Computed values

| compound | symmetry | method | result |
|---|---|---|---|
| Zr4SnC2Bi | P-6m2 | DFT (r2SCAN) | unscreened plasma energy of free electrons 5.09 eV; least unscreened plasma energy over polarisations 2.47 eV; lowest plasmon 16.92 eV; sunlight absorbed by an opaque piece 42 %; daylight through a 10 nm film 28 %; width of hyperbolic range 0.00 eV |
| Mg4AgGa2 | Cmmm | DFT (r2SCAN) | unscreened plasma energy of free electrons 6.57 eV; least unscreened plasma energy over polarisations 5.81 eV; lowest plasmon 11.43 eV; plasmonic quality −ε1/ε2 at 633 nm 0.40; sunlight absorbed by an opaque piece 26 %; daylight through a 10 nm film 16 % |
| Zr3Ru4P4 | Immm | DFT (r2SCAN) | unscreened plasma energy of free electrons 3.31 eV; least unscreened plasma energy over polarisations 2.37 eV; lowest plasmon 21.29 eV; sunlight absorbed by an opaque piece 47 %; daylight through a 10 nm film 23 %; width of hyperbolic range 0.00 eV |
| Sr2InBi4 | I4/mmm | r2SCAN+rVV10 | unscreened plasma energy of free electrons 5.77 eV; least unscreened plasma energy over polarisations 2.54 eV; lowest plasmon 11.21 eV; plasmonic quality −ε1/ε2 at 633 nm 1.0; sunlight absorbed by an opaque piece 27 %; daylight through a 10 nm film 35 % |
| Nb2Cr3B4 | P21/c | DFT (r2SCAN) | unscreened plasma energy of free electrons 3.23 eV; least unscreened plasma energy over polarisations 3.00 eV; lowest plasmon 23.74 eV; sunlight absorbed by an opaque piece 42 %; daylight through a 10 nm film 23 %; width of hyperbolic range 0.00 eV |
| FeB-type YNi | - | DFT (r2SCAN) | unscreened plasma energy of free electrons 3.55 eV; least unscreened plasma energy over polarisations 2.72 eV; lowest plasmon 8.36 eV; plasmonic quality −ε1/ε2 at 633 nm 0.19; sunlight absorbed by an opaque piece 39 %; daylight through a 10 nm film 23 % |
| MoPd9Ag2 | P4/mmm | DFT (r2SCAN) | unscreened plasma energy of free electrons 3.52 eV; least unscreened plasma energy over polarisations 3.24 eV; lowest plasmon 7.94 eV; plasmonic quality −ε1/ε2 at 633 nm 0.33; sunlight absorbed by an opaque piece 32 %; daylight through a 10 nm film 16 % |
| Cu7Se2S2 | Cmmm | DFT (r2SCAN) | unscreened plasma energy of free electrons 2.72 eV; least unscreened plasma energy over polarisations 2.18 eV; lowest plasmon 17.58 eV; sunlight absorbed by an opaque piece 69 %; daylight through a 10 nm film 54 %; width of hyperbolic range 0.00 eV |